DFT results

PtNi4 (space group I4/m), -4.5% uniaxial strain along [110], other dimensions held
functional: SevenNet-0 (machine-learned potential)
energy difference ΔE with respect to the unstrained lattice: 26.34 meV atom⁻¹
uniaxial tensile stress (negative in compression): -16.89 GPa

CaTiTeO6 (space group P312)
functional: SevenNet-0 (machine-learned potential)
second-order elastic constant C44: 31.80 GPa
VRH Poisson's ratio: 0.307
aggregate compressional wave velocity VP: 5.782 km s⁻¹
transverse elastic wave velocity in the polycrystal: 3.052 km s⁻¹
θD from the mean sound velocity: 428.9 K

tetragonal As2Ba2OPb2 (space group I4/mmm)
functional: DFT-r2SCAN
computed bandgap: 0.0 eV

orthorhombic Pb5Se3Te2 (space group Immm)
functional: DFT-PBEsol
atomic volume: 30 Å³/atom

rhombohedral AsKLi2 (space group R-3m)
functional: TASK
computed bandgap: 2.3 eV

cubic AgMgY2 (space group Fm-3m)
functional: r2SCAN+SOC
atomic volume: 26 Å³/atom

trigonal Sc2C (discandium carbide) (space group P-3m1), +1% biaxial strain in the (0001) plane
functional: WC
softest optical mode frequency at q = 0 (negative if unstable): 207.2 cm⁻¹

hexagonal BaBiLi (space group P63/mmc)
functional: DFT-HSE06
computed minimum vertical band gap: 1.159 eV

orthorhombic Ba2PdSr3 (space group Immm)
functional: PET-OMAD-S (machine-learned potential)
heat of formation: -0.2 eV per atom

tetragonal CuHfY (space group P4/nmm)
functional: MACE-MPA-0 (machine-learned potential)
atomic volume: 22 Å³/atom

orthorhombic Cl4Ga3O4Tl (space group Fmm2)
functional: SCAN+rVV10
average electron effective mass: 0.36 m₀

tetragonal Al2S3 (aluminium sulfide) (space group I41md)
functional: DFT-PBEsol
remark: without LO-TO splitting
top zone-centre optical mode: 534 cm⁻¹

rhombohedral BaGeTe2 (space group R-3m)
functional: WC
average electron effective mass: 0.19 m₀

tetragonal GeSiTi2W2 (space group P4mm)
functional: DFT-PBEsol
softest optical mode frequency at q = 0 (negative if unstable): 113.9 cm⁻¹

orthorhombic Mg7O8Zn (space group Pmmm)
functional: DFT-r2SCAN
atomic volume: 9 Å³/atom

cubic AuBaSbSr (space group F-43m)
functional: EV93
refractive index difference ne − no: 0.000

cubic CdCs2F6Na (space group Fm-3m), +3.6% biaxial strain in the (001) plane
functional: MS1
atomic volume: 19 Å³/atom

rhombohedral CsErS2 (space group R-3m), +2.4% biaxial strain in the (0001) plane, other dimensions held
functional: DFT-PBEsol
softest optical mode frequency at q = 0 (negative if unstable): 52.19 cm⁻¹

rhombohedral CsNbCl6 (cesium hexachloroniobate(V)) (space group R-3)
functional: DFT (LDA)
heat of formation: -1.7 eV per atom

trigonal CrS4Se2W2 (space group P3m1)
functional: r2SCAN+rVV10
orientationally averaged effective hole mass (harmonic average): 0.999 m₀

Zn3TaVO8 (space group Cmc21)
functional: AM05
computed bandgap: 3.1 eV

orthorhombic BGaPSb (space group I212121)
functional: DFT-PBEsol
softest optical mode frequency at q = 0 (negative if unstable): 89.27 cm⁻¹

Sn4Si3C (space group P3m1)
functional: DFT (LDA)
density of states within about 0.2 eV of the Fermi energy: 0.145 states/eV per atom

SrAgAsO4 (space group Cmcm)
functional: WC
atomic volume: 15 Å³/atom